| Formula | Symmetry | Method | B_0 [GPa] |
|---|---|---|---|
| AlCaNdO₄ | Cmcm, no. 63 | DFT (r2SCAN) | 174 |